DFT results

formula	space group	system	functional	remark	result
inverse Heusler Mn₂FeAl	-	(110) facet, 6.0 Å film	DFT-PBEsol	doubtful	average nearest-neighbor distance ⟨dNN⟩ 2.381 Å; slab thickness d between the centres of the outermost atoms 4.375 Å; shortest nearest-neighbor distance 2.329 Å
YPd2Si	P63/mmc	-	SCAN+rVV10	doubtful: it includes the strain energy of another functional's geometry	formation energy from the elements -0.98 eV per atom
ordered MoS₀.₆Se₁.₄	No. 8	two-dimensional crystal, 1 layer	rVV10	-	formation energy from the elements -0.62 eV per atom
BaMgAsF	-	(100) slab, about 11 Å thick (on the ordered crystal's own axes)	HISS	-	computed E_gap 2.05 eV
Cd₄FeOSe₄	No. 82	(100) facet, 18.1 Å film	DFT-HSE06	-	total magnetic moment per atom 0.40 μB per atom
CaMnF6	C2/m	-	r2SCAN+rVV10	doubtful: it relaxed to a cell whose proportions differ from the given one's by over 8%	volume 14.4 A^3/atom
ScRuNiSi₂	No. 119	-	DFT (LDA)	-	D(E) averaged from about 0.4 eV below to about 0.4 eV above EF 0.497 states/eV per atom
MgZrTiO₅	No. 8	neutral zirconium monovacancy (V_Zr) (site 2 of 2), 48-atom cell, from the pure elements	MS1	doubtful: it includes the strain energy of another functional's geometry	defect formation enthalpy ΔHf 15.64 eV
Sc3GaO	Cmcm	-	WC	-	D(E) averaged from about 0.4 eV below to about 0.4 eV above EF 0.705 states/eV per atom
antiperovskite MgCo₃C	-	lead-on-magnesium substitution (Pb_Mg), 1 in 8	PBEsol+DMFT	-	largest long-lived d-shell local moment in the paramagnetic state 0.377 μB; maximum equal-time d-shell moment 1.442 μB
Y₃Se₂	No. 167	(101̄1) facet, 5.7 Å film	DFT-r2SCAN	-	average nearest-neighbor distance ⟨dNN⟩ 2.788 Å; slab thickness d between the centres of the outermost atoms 4.537 Å; shortest nearest-neighbor distance 2.745 Å
Mg2Cd3S4Se	Imm2	(100) surface, 8.2 Å film	DFT-PBEsol	-	valence band maximum below the vacuum level 6.17 eV